{"compound": "potassium tetrafluoromanganate(III) (KMnF4)", "space_group": "P21/c", "observed": "KMnF4 (phase not stated): ordered moment = 3.06 μB (for Mn, 1.6 K, neutron powder diffraction)", "method": "r2SCAN+U", "remark": "the magnetic order is undecided", "maximum local magnetic moment [μB]": 3.27, "magnetisation μ_0M [T]": 0.53, "magnetic energy difference ΔE = E_other − E_FM (lowest-energy other order) [meV per magnetic atom]": 0.0}
{"compound": "Ba2EuI4Cl2", "space_group": "C2/c", "method": "PBE", "maximum local magnetic moment [μB]": 6.85, "magnetisation μ_0M [T]": 0.17, "magnetic energy difference ΔE = E_other − E_FM (lowest-energy other order) [meV per magnetic atom]": 0.0}
{"compound": "MnScN2", "space_group": "I41/amd", "method": "r2SCAN", "maximum local magnetic moment [μB]": 3.20, "magnetisation μ_0M [T]": 0.00, "modulus of the electron spin polarization P(E_F) [%]": 0.0, "magnetic energy difference ΔE = E_other − E_FM (lowest-energy other order) [meV per magnetic atom]": -113}
{"compound": "Ba2FeZrO6", "space_group": "Fm-3m", "method": "r2SCAN+U", "maximum local magnetic moment [μB]": 3.64, "magnetisation μ_0M [T]": 0.00, "modulus of the electron spin polarization P(E_F) [%]": 0.0, "magnetic energy difference ΔE = E_other − E_FM (lowest-energy other order) [meV per magnetic atom]": -9.5}